Calculated properties

amorphous InGaZnO₄ with a low mass density of 5.53 g cm⁻³, O atom (bonded to 2 In and 1 Ga; 3.20 Å from the defect) at an O vacancy (charge +2; the missing O was bonded to 2 In, 1 Ga and 1 Zn; nearest metals Ga at 2.2 Å, In at 2.3 Å, In at 2.6 Å, Zn at 3.7 Å and Zn at 3.7 Å) by DFT-r2SCAN (remark: such values missed their lab check; a learned potential made the glass; includes a lasting rearrangement of the glass) => quadrupole coupling C_Q of ¹⁷O 3.33 MHz, field-gradient asymmetry η 0.18
amorphous In-Ga oxide (In:Ga = 1:5), O atom (bonded to 4 Ga; 3.88 Å from the defect) at an O vacancy holding one H (charge +1; as H on metal; the missing O was bonded to 3 Ga; nearest metals Ga at 1.9 Å, Ga at 2.1 Å, Ga at 2.3 Å, In at 3.0 Å and Ga at 3.4 Å) by LAK on r2SCAN geometries (remark: such values missed their lab check; a learned potential made the glass; the sign means little, as η is near 1) => quadrupole coupling C_Q of ¹⁷O 2.18 MHz
amorphous oxide with a metal composition of In:Ga:Zn = 2:3:1, O atom (bonded to 2 In, 1 Ga and 1 Zn; 3.45 Å from the defect) at interstitial H (charge +1; as a hydroxyl; nearest metals Ga at 2.4 Å, Zn at 2.8 Å, In at 2.8 Å, In at 3.4 Å and In at 3.5 Å) by DFT-r2SCAN (remark: such values missed their lab check; a learned potential made the glass) => quadrupole coupling C_Q of ¹⁷O 3.27 MHz, field-gradient asymmetry η 0.30
amorphous In-Ga-Zn oxide (In:Ga:Zn = 2:1:1), O atom (bonded to 2 In, 1 Ga and 1 Zn; 4.00 Å from the defect) at interstitial H (charge -1; as H on metal; nearest metals In at 1.7 Å, In at 2.1 Å, Zn at 2.5 Å, In at 3.2 Å and In at 3.4 Å) by LAK on r2SCAN geometries (remark: such values missed their lab check; a learned potential made the glass; usually not the lowest form at this charge; includes a lasting rearrangement of the glass) => quadrupole coupling C_Q of ¹⁷O 1.89 MHz